DFT results

When ZnAl2S4 (wurtzite, P63mc) is measured, the density is 2.65 g/cm³. Within r²SCAN, ZnAl2S4 (space group P-42m) is found to have a D$_{calc}$ of 2.863 g cm⁻³, a mean nearest-neighbour distance of 2.277 Å, an a of 5.171 Å, a c-axis length of 5.370 Å and a mean distance between the sulfur site and the 3 closest atoms of 2.290 Å.
Be2TeS (space group P2/m) was studied in HSE06+D3, where its D$_{calc}$ equals 3.770 g cm⁻³, its mean nearest-neighbour distance equals 2.175 Å, its a equals 6.324 Å, its lattice parameter b equals 3.696 Å, its c-axis length equals 6.814 Å and its β angle of the conventional unit cell equals 100.7 deg.
K$_2$NaLiSe$_2$ (space group P$\bar{4}$m2, No. 115) was studied in PBEsol, where its D$_{calc}$ equals 2.816 g cm⁻³, its mean nearest-neighbour distance equals 2.954 Å, its a equals 4.590 Å, its c-axis length equals 7.448 Å and its mean distance between the selenium site and the 4 closest atoms equals 2.782 Å.
Within r²SCAN, ScAlB$_2$N$_4$ (space group Pm, No. 6) is found to have a D$_{calc}$ of 3.507 g cm⁻³, a mean nearest-neighbour distance of 1.680 Å, an a of 4.557 Å, a lattice parameter b of 2.923 Å, a c-axis length of 5.318 Å and a β angle of the conventional unit cell of 90.52 deg.
Experimentally, NbO2F (cubic, Pm-3m) has a density of 4 g/cm³ (298 K). Within rVV10, NbO$_2$F (space group Cc, No. 9) is found to have a D$_{calc}$ of 4.097 g cm⁻³, a mean nearest-neighbour distance of 1.928 Å, an a of 9.280 Å, a lattice parameter b of 5.478 Å, a c-axis length of 5.598 Å and a β angle of the conventional unit cell of 124.9 deg.
Within r²SCAN, Cd$_5$MgSTe$_5$ (space group P3m1, No. 156) is found to have a D$_{calc}$ of 5.223 g cm⁻³, a mean nearest-neighbour distance of 2.754 Å, an a of 4.548 Å, a c-axis length of 22.30 Å and a mean distance between the magnesium site and the 4 closest atoms of 2.789 Å.
LaAgSb (space group P-6m2) was studied in r²SCAN, where its D$_{calc}$ equals 7.469 g cm⁻³, its mean nearest-neighbour distance equals 2.947 Å, its a equals 4.659 Å, its c-axis length equals 4.358 Å and its mean distance between the silver site and the 3 closest atoms equals 2.690 Å.
ZrTi$_5$O$_6$ (space group P$\bar{6}$2m, No. 189) was studied in r²SCAN, where its D$_{calc}$ equals 5.558 g cm⁻³, its mean nearest-neighbour distance equals 2.060 Å, its a equals 5.028 Å, its c-axis length equals 5.820 Å, its average bond length from Ti to its 3 closest atoms equals 2.085 Å and its average bond length from Zr to its 3 closest atoms equals 2.084 Å.
When unstrained AlN (wurtzite, P63mc) is measured, the density is 3.27 g/cm³ (ceramic). rock-salt AlN (ε$_{biax}$ = -3% in the (110) plane) was studied in r²SCAN, where its D$_{calc}$ equals 4.369 g cm⁻³, its mean nearest-neighbour distance equals 1.956 Å, its shortest Al nearest-neighbour distance equals 1.956 Å, its distance from Al to its farthest first-shell neighbor equals 1.996 Å and its lattice strain perpendicular to the (110) planes equals 0.888 %.
MgZn3S4 (space group P-4m2) was studied in r²SCAN, where its D$_{calc}$ equals 3.563 g cm⁻³, its mean nearest-neighbour distance equals 2.353 Å, its a equals 3.854 Å, its c-axis length equals 10.94 Å and its mean distance between the zinc site and the 4 closest atoms equals 2.342 Å.
Within r²SCAN, CaZrGe$_2$O$_7$ (space group C2, No. 5) is found to have a D$_{calc}$ of 4.368 g cm⁻³, a mean nearest-neighbour distance of 1.823 Å, an a of 7.002 Å, a lattice parameter b of 8.817 Å, a c-axis length of 4.885 Å and a β angle of the conventional unit cell of 101.5 deg.
CrPd$_2$Zn (space group Fmmm, No. 69) was studied in PBEsol, where its D$_{calc}$ equals 9.831 g cm⁻³, its mean nearest-neighbour distance equals 2.660 Å, its a equals 5.601 Å, its lattice parameter b equals 5.617 Å, its c-axis length equals 7.092 Å and its mean distance between the chromium site and the 12 closest atoms equals 2.708 Å.
MoNbO$_4$ (space group P$\bar{4}$2$_1$m, No. 113) was studied in r²SCAN, where its D$_{calc}$ equals 6.137 g cm⁻³, its mean nearest-neighbour distance equals 1.988 Å, its a equals 4.889 Å, its c-axis length equals 5.725 Å and its mean distance between the niobium site and the 6 closest atoms equals 2.056 Å.
Within HSE06+D3, CdPSeS2 (space group C2/m) is found to have a D$_{calc}$ of 3.994 g cm⁻³, a mean nearest-neighbour distance of 2.193 Å, an a of 6.392 Å, a lattice parameter b of 10.85 Å, a c-axis length of 7.177 Å and a β angle of the conventional unit cell of 106.7 deg.
Within HSE06, Li$_2$AlIrO$_4$ (space group P2/m, No. 10) is found to have a D$_{calc}$ of 6.948 g cm⁻³, a mean nearest-neighbour distance of 1.986 Å, an a of 5.020 Å, a lattice parameter b of 2.929 Å, a c-axis length of 5.134 Å and a β angle of the conventional unit cell of 109.8 deg.
TlCuTe (space group P4/nmm, No. 129) was studied in r2SCAN+rVV10, where its D$_{calc}$ equals 8.533 g cm⁻³, its mean nearest-neighbour distance equals 2.886 Å, its a equals 4.271 Å, its c-axis length equals 8.440 Å and its mean distance between the tellurium site and the 4 closest atoms equals 2.659 Å.